Computed values

BaMgZr$_2$O$_6$ [I$\bar{4}$2m, #121] by HSE06 -> volume per atom 13.2 Å3/atom